Calculated properties

| formula | symmetry | case | method | distance between Gd and its nearest neighbor As in the 0 charge state [Å] | Δr(Gd) from the lattice site, q = 0 [Å] |
|---|---|---|---|---|---|
| InAl3As4 | P-43m | Gd on In's site, an ordered alloy | DFT-r2SCAN | 2.75 | 0.03 |